orthorhombic Ba2SiO4 (Pnma), Ge substituting for Si, 1 in 4 by GGA-PBEsol → ΔE_sub 3.70 eV
Sn3Ge4 (#2), Tl on the Sn site (site 3 of 3), substituted fraction x = 1/12 by DFT-LDA (remark: doubtful: it includes the strain energy of another functional's geometry) → ΔE_sub 0.74 eV
Li2In2STe3 (C2), Bi substituting for Te (site 1 of 2), 1 in 12 by PET-OMat-S (machine-learned potential) → ΔE_sub 1.66 eV
TiWCoPt (#47), Sc on the Ti site, substituted fraction x = 1/8 by HSE → ΔE_sub 0.75 eV
Mg5Pd (P31m), Ni substituting for Pd, 1 in 12 by HSE → ΔE_sub 1.78 eV
Sc2Ni4GaGe3 (#115), Cd on the Ga site, substituted fraction x = 1/4 by GAM (remark: doubtful: it includes the strain energy of another functional's geometry) → ΔE_sub 1.74 eV
aluminum diboride (#191), Mo on the Al site, substituted fraction x = 1/24 by HSE (remark: doubtful) → ΔE_sub -1.15 eV
GeSi2 (Fmmm), In substituting for Ge (next to 2 Ge and 2 Si), 1 in 12 by r2SCAN+rVV10 (remark: doubtful) → ΔE_sub 0.88 eV
Ti3NbCo8 (#8), Zr on the Ti site (next to 12 Co and 4 Ti), substituted fraction x = 1/9 by r²SCAN → ΔE_sub 0.02 eV
Ga3Al2As3Sb2 (Cm), Si substituting for As (next to 1 Al and 3 Ga), 1 in 9 by PET-OMat-S (machine-learned potential) → ΔE_sub 1.04 eV
L12 TiIr3, Ag on the Ti site, substituted fraction x = 1/8 by AM05 (remark: doubtful: it includes the strain energy of another functional's geometry) → ΔE_sub 4.90 eV
Ru2B3 (#194), Os on the Ru site, substituted fraction x = 1/16 by r²SCAN → ΔE_sub 0.17 eV
MgY2HfO6 (P21/c), F substituting for O (site 3 of 3), 1 in 24 by r²SCAN → ΔE_sub 2.03 eV
pyrochlore lanthanum stannate, H on the O site (next to 4 La), substituted fraction x = 1/28 by r2SCAN+D3(BJ)-ATM → ΔE_sub 6.48 eV
diiron silicide (#164), Cu on the Fe site (next to 3 Fe and 5 Si), substituted fraction x = 1/24 by r²SCAN (remark: doubtful: it includes the strain energy of another functional's geometry) → ΔE_sub 0.96 eV
Ag5PO4Te (#129), Sb on the Te site, substituted fraction x = 1/4 by HSE (remark: doubtful: it includes the strain energy of another functional's geometry) → ΔE_sub 1.12 eV